First-principles data

Y3Ag3TiS8 (space group R-3m, no. 166) by DFT-r2SCAN → electron DOS effective mass 5.8 m₀, Nc at 300 K 3.5e+20 cm^-3, splitting between the lowest and second-lowest conduction bands 0.00 eV, hole eff. mass 0.70 m₀, hole density-of-states effective mass 2.4 m₀, 300 K effective density of valence-band states NV 9.1e+19 cm^-3